Calculated properties

[DFT-PBE] SrAl2S4 (Cccm): mean atomic volume = 24.1 Å3/atom
[DFT-PBEsol] calcite-type aluminum orthoborate (R-3c): formation energy = -2.79 eV/atom
[DFT-HSE06] Li4AgCl5 (I-4): calculated smallest valence-to-conduction band separation at the same k-point = 5.45 eV
[DFT-r2SCAN] Li2Ni5O7 (C2/m): net magnetic moment μ = 0.00 Bohr magnetons per atom
[r2SCAN+rVV10] Mn2SbF7 (Cm): net magnetic moment μ = 0.00 Bohr magnetons per atom
[r2SCAN+rVV10] Sr2CuO2Br2 (I4/mmm): net magnetic moment μ = 0.00 Bohr magnetons per atom
[DFT-r2SCAN] Mn5As2Se2 (P-4m2): calculated smallest valence-to-conduction band separation at the same k-point = 0.87 eV
[DFT-r2SCAN] Ba2AlUO6 (Fm-3m): density ρ = 7.57 g/cm3, energy above the convex hull of competing phases = -17 meV/atom, cohesive energy = 6.43 eV/atom
[r2SCAN+U] MoP2O8 (C2), element: Li: mean potential for lithium intercalation = 2.86 V, specific capacity Q at full Li insertion = 92 mAh/g
[r2SCAN+rVV10] Yb2Mg(BO3)2 (R-3m): net magnetic moment μ = 0.00 Bohr magnetons per atom
[DFT-PBE] Fe3GaGe2 (P6/mmm): maximum atomic magnetic moment μ_max = 1.74 Bohr magnetons, μ_0M_s = 0.00 T, magnitude of the spin polarization at the Fermi level = 0.0 %, energy advantage of parallel spin alignment over the best alternative arrangement = -18 meV per magnetic atom
[DFT-r2SCAN] NaCuMn3Se4 (Pmm2): mean atomic volume = 24.3 Å3/atom